DFT results

crystal, system, theory, remark, result
α-cristobalite SiO2(101) with an F coverage of 4.9 nm⁻², "ligand transfer F* + Sn(CH3)4 → CH3* + SnF(CH3)3, which hands CH3 to a top Si atom (originally bonded to 3 O and 1 F), 1.63 nm² supercell", rev-vdW-DF2//r2SCAN+rVV10, not checked against measurements, "initial-state adsorption energy E_ads (negative values indicate binding) -0.33 eV; energy change of reaction, separated reactants to products after desorption 0.17 eV; reaction energy from the separated reactants to the adsorbed products, before desorption -0.27 eV; E_des of the gaseous product 0.44 eV"
clean Ge(001)-2×1, "reaction GeH3Cl(g) → GeH3* + Cl* (dissociative adsorption; the two halves go to facing atoms of two dimer rows) at whichever two nearby dimer atoms give the lowest path (bare Ge and bare Ge), 2.56 nm² cell", r2SCAN+rVV10, not checked against measurements, "binding energy before reaction (negative if bound) -0.56 eV; ΔE_rxn from the separated reactants to the product -1.57 eV; energy of the product at the best site found, relative to the separated reactants -1.90 eV"
"Cl/NH-terminated β-Si3N4(0001) (6.0 Cl/nm², 6.0 NH/nm²)", "etch step (*N)2(*NH)SiCl + HF(g) → (*N)(*NH)SiClF + *NH (HF breaking the Si-N back bond (to *N)), cell area 1.50 nm²", r2SCAN+rVV10, not checked against measurements, binding energy of the reactant to the surface (negative if bound) -0.18 eV; reaction energy ΔE_r (product relative to isolated reactants) 0.00 eV; product energy relative to the separated reactants at the best site found -0.10 eV
clean (10-10) surface of GaN, "reaction N2H4 → NHNH2* + H* (dissociative adsorption), 0.99 nm² supercell", RPBE//r2SCAN+rVV10, not checked against measurements, "binding energy before reaction (negative if bound) -1.19 eV; ΔE_rxn from the separated reactants to the product -1.66 eV; energy of the product at the best site found, relative to the separated reactants -2.13 eV"
clean β2(2×4) reconstruction of GaAs(001), "reaction Zn(C2H5)2(g) → ZnC2H5* + C2H5* (dissociative adsorption; ZnC2H5 goes to the As atom and C2H5 to the Ga atom) at a threefold atom at the trench's edge and the dimer atom that it bears (bare Ga and bare As), 2.55 nm² supercell", ωB97M-V//r2SCAN+rVV10, not checked against measurements, binding energy before reaction (negative if bound) -1.09 eV; ΔE_rxn from the separated reactants to the product -1.69 eV
"Si(100)-(2×1) fully terminated by H–Si–Si–NH2 dimers, all oriented the same way along the row", "reaction N-H* + SiH3(NiPr2) → N-SiH3* + HNiPr2 (first ligand exchange), cell area 1.18 nm²", RPBE//r2SCAN+rVV10, not checked against measurements, "initial-state adsorption energy ΔE_ads (negative if energetically favourable) 0.47 eV; final-state energy with the by-product desorbed, referenced to the isolated reactants -0.11 eV; reaction energy from separated reactants to separated products at the most favorable site found -0.19 eV; reaction energy from isolated reactants to adsorbed products (before desorption) 0.05 eV; gaseous product desorption energy -0.17 eV"
"InAs (111)B (clean, 2x2 reconstruction)", "reaction Al(CH3)3(g) → Al(CH3)2* + CH3* (dissociative adsorption) at two atoms of one trimer (bare As and bare As), 1.92 nm² supercell", HSE06-D3(BJ)//r2SCAN+rVV10, not checked against measurements, "binding energy before reaction (negative if bound) -0.90 eV; energy of the product at the best site found, relative to the separated reactants -1.27 eV"
amorphous HfO2 with 6.7 OH/nm², "reaction O-H* + TaCl5 → O-TaCl4* + HCl (first ligand exchange), 1.19 nm² supercell", rev-vdW-DF2//r2SCAN+rVV10, not checked against measurements; one patch of a glass that a learned potential made; other bonds change too, binding energy before reaction (negative if bound) -1.97 eV
clean (001) surface of anatase TiO2, "etch step *TiCl + HCl(g) → *TiCl-Cl + H (on 1 O) (HCl splitting its H-Cl bond; once the site has reacted with 1 HCl), 1.28 nm² supercell", ωB97M-V//r2SCAN+rVV10, "not checked against measurements; the surface is metastable, as it has a lower form", initial-state adsorption energy E_ads (negative values indicate binding) -0.25 eV
"diamond(100)-(2×1), with one H on each dimer atom", "etch step (*C)2(*CH)CH + HCl(g) → (*C)(*CH)CHCl + *CH (HCl breaking the C-C back bond), cell area 1.01 nm²", rev-vdW-DF2//r2SCAN+rVV10, not checked against measurements, binding energy of the reactant to the surface (negative if bound) -0.13 eV; reaction energy ΔE_r (product relative to isolated reactants) 3.35 eV; product energy relative to the separated reactants at the best site found 3.27 eV
otherwise uncovered (11-20) surface of InN, "reaction H2(g) + Cl* → H* + HCl(g) (exchange with a surface group; the molecule's H atom bonds to the surface group's Cl atom, and the rest of the molecule stays on the surface) at a surface In atom, neighbouring N atom carrying H, lateral cell area 1.40 nm²", HSE06-D3(BJ)//r2SCAN+rVV10, not checked against measurements, binding energy before reaction (negative if bound) -0.17 eV; energy change on going from the separated reactants to the separated products 1.27 eV
clean GaSb(110), "reaction AsH2C(CH3)3(g) → AsH2* + C(CH3)3* (dissociative adsorption; AsH2 goes to the Ga atom and C(CH3)3 to the Sb atom) at two bonded surface atoms (bare Ga and bare Sb), 1.58 nm² cell", rev-vdW-DF2//r2SCAN+rVV10, not checked against measurements, binding energy before reaction (negative if bound) -0.77 eV; ΔE_rxn from the separated reactants to the product -0.76 eV